crystal & space group & functional & magnetic moment [Bohr magnetons per atom] \\
\hline
orthorhombic silicon diphosphide & Pbam & r2SCAN+rVV10 & 0.0 \\